Calculated properties

[optB86b-vdW] monoclinic CdAtCl (space group C2) (remark: doubtful: it includes the strain energy of another functional's geometry): ΔE_mix vs. I-42d CdAt2 and I-42d CdCl2 = 13.11 meV atom⁻¹